HSE run on single I atom adsorbed on a suspended 2H-WSe₂ monolayer (remark: such sites, shapes and spins missed their lab check) finished: I height above the top atomic layer in charge state 0 = 2.98 Å, Bader charge of the I atom in charge state 0 = -0.20 e, total spin magnetisation (q = -1) = 0.0 μB, distance from I to the nearest Se atom, charge state q = -1 = 3.55 Å, I height above the top atomic layer in charge state -1 = 3.02 Å, Bader charge of the I atom in charge state -1 = -0.71 e